DFT results

Compound & Space group & Case & Functional & Remark & Result \\
\hline
YNi$_2$Sb$_2$ & - & film with its surfaces parallel to the (100) planes, thickness: approx. 9 Å, indexing: ordered cell, substitution: Pd for outermost Ni & HSEsol & - & DOS within ~0.2 eV of E$_F$ 0.421 states/eV per atom \\
Ta$_5$VC$_3$ & P3m1, #156 & Vac$_{V}^{0}$, supercell of 36 atoms & r2SCAN+SOC & - & DOS within ~0.4 eV of E$_F$ 0.330 states/eV per atom \\
PdAuSnBi & P3m1, #156 & Pd$_{Au}^{0}$, 36-atom cell, μ$_i$ = μ$_i$(pure element) & HSE & doubtful: it includes the strain energy of another functional's geometry & ΔE$_f$ -0.77 eV \\
LaRuGe3 & I4mm & - & SG4 & - & calculated E$_g$ 0.00 eV \\
ordered GeSe$_{0.5}$Te$_{0.5}$ & Cm, #8 & (010) facet, film thickness 10.1 Å & HSE & - & average nearest-neighbor distance 2.575 Å; film thickness measured between the outermost atomic centers 8.232 Å; minimum distance between any two atoms 2.383 Å \\
YPt$_2$Cu & I4/mmm, #139 & (100) facet, film thickness 8.2 Å & HSE03 & - & calculated E$_g$ 0.00 eV \\
Cd$_2$OS & P3m1, #156 & V$_{O}^{0}$, supercell of 36 atoms & GGA-PBEsol & - & calculated largest spacing between adjacent energy levels near the Fermi level 0.641 eV; calculated gap between the highest occupied and lowest unoccupied levels 0.641 eV \\
BaPdO$_3$ & C2/m, #12 & (110) facet, film thickness 9.7 Å & SOGGA & doubtful: it includes the strain energy of another functional's geometry & specific surface energy 0.48 J/m2 \\